We ran HSE06 hybrid DFT on valence-band holes in Rb1 S2 Tm1 (R$\bar{3}$m) and found that its 900 K Seebeck coefficient when doped to 1e+18 carriers per cubic centimeter is 708 μV/K, its 900 K Seebeck coefficient when doped to 1e+19 carriers per cubic centimeter is 510 μV/K, its 900 K Seebeck coefficient when doped to 1e+20 carriers per cubic centimeter is 314 μV/K and its 900 K Seebeck coefficient when doped to 1e+21 carriers per cubic centimeter is 141 μV/K.

When valence-band holes in Cu3 P1 S4 (Pmn2$_{1}$) is calculated with r2SCAN + spin-orbit coupling (remark: The undoped crystal's own electrons and holes change the coefficient by 10 μV/K or more up to 10¹⁸ per cm³ at 900 K, and the second set's often at heavier doping and lower temperature too. Those values hang on the gap, and on giving electrons and holes the same relaxation time. r2SCAN usually makes a gap too narrow. HSE06 gives these bands a gap of 2.24 eV), the 900 K Seebeck coefficient when doped to 1e+18 carriers per cubic centimeter is 741 μV/K, the 900 K Seebeck coefficient when doped to 1e+19 carriers per cubic centimeter is 556 μV/K, the 900 K Seebeck coefficient when doped to 1e+20 carriers per cubic centimeter is 360 μV/K and the 900 K Seebeck coefficient when doped to 1e+21 carriers per cubic centimeter is 180 μV/K.

We ran HSE06 + spin-orbit coupling on electrons in the conduction band of Bi3 S6 Sc1 (R$\bar{3}$) and found that its 900 K Seebeck coefficient when doped to 1e+18 carriers per cubic centimeter is -698 μV/K, its 900 K Seebeck coefficient when doped to 1e+19 carriers per cubic centimeter is -500 μV/K, its 900 K Seebeck coefficient when doped to 1e+20 carriers per cubic centimeter is -301 μV/K and its 900 K Seebeck coefficient when doped to 1e+21 carriers per cubic centimeter is -100 μV/K.

We ran r2SCAN + spin-orbit coupling on valence-band holes in Cl4 K1 Tl1 (I4$_{1}$/a) (remark: The holes are so heavy that they may hop rather than move in bands, which the calculation assumes) and found that its 900 K Seebeck coefficient when doped to 1e+18 carriers per cubic centimeter is 856 μV/K, its 900 K Seebeck coefficient when doped to 1e+19 carriers per cubic centimeter is 657 μV/K, its 900 K Seebeck coefficient when doped to 1e+20 carriers per cubic centimeter is 459 μV/K and its 900 K Seebeck coefficient when doped to 1e+21 carriers per cubic centimeter is 261 μV/K.

When electrons in the conduction band of ordered MgSe$_{0.8}$S$_{0.2}$ (Immm) is calculated with r2SCAN + spin-orbit coupling, the 900 K Seebeck coefficient when doped to 1e+18 carriers per cubic centimeter is -584 μV/K, the 900 K Seebeck coefficient when doped to 1e+19 carriers per cubic centimeter is -386 μV/K, the 900 K Seebeck coefficient when doped to 1e+20 carriers per cubic centimeter is -197 μV/K and the 900 K Seebeck coefficient when doped to 1e+21 carriers per cubic centimeter is -68 μV/K.

When electrons in CdSnGeAsP (P1) is calculated with HSE06 + spin-orbit coupling, the 900 K Seebeck coefficient when doped to 1e+18 carriers per cubic centimeter is -51 μV/K, the 900 K Seebeck coefficient when doped to 1e+19 carriers per cubic centimeter is -75 μV/K, the 900 K Seebeck coefficient when doped to 1e+20 carriers per cubic centimeter is -165 μV/K and the 900 K Seebeck coefficient when doped to 1e+21 carriers per cubic centimeter is -83 μV/K.

When valence-band holes in B4 Bi2 O10 Sr1 (P$\bar{1}$) is calculated with r2SCAN + spin-orbit coupling, the 900 K Seebeck coefficient when doped to 1e+18 carriers per cubic centimeter is 767 μV/K, the 900 K Seebeck coefficient when doped to 1e+19 carriers per cubic centimeter is 568 μV/K, the 900 K Seebeck coefficient when doped to 1e+20 carriers per cubic centimeter is 370 μV/K and the 900 K Seebeck coefficient when doped to 1e+21 carriers per cubic centimeter is 169 μV/K.

We ran HSE06 + spin-orbit coupling on valence-band holes in ordered InSe$_{0.25}$S$_{0.75}$ (Pmn2$_{1}$) and found that its 900 K Seebeck coefficient when doped to 1e+18 carriers per cubic centimeter is 741 μV/K, its 900 K Seebeck coefficient when doped to 1e+19 carriers per cubic centimeter is 545 μV/K, its 900 K Seebeck coefficient when doped to 1e+20 carriers per cubic centimeter is 347 μV/K and its 900 K Seebeck coefficient when doped to 1e+21 carriers per cubic centimeter is 150 μV/K.